Q: What does DFT-HSE06 give for P on N's site next to a vacancy of N in wurtzite GaN (P63mc) (charge 0, spin 1/2, about Cs symmetry, nucleus: Ga with 3 N at 1.94 to 1.99 Å, with the most spin, mean of 2 alike) (remark: the isotropic part lacks core polarization)?
A: The principal value of A(⁶⁹Ga) closest to zero is 705 MHz, the intermediate-magnitude principal value of the ⁶⁹Ga hyperfine tensor is 708 MHz and the ⁶⁹Ga A-tensor eigenvalue of largest magnitude is 816 MHz.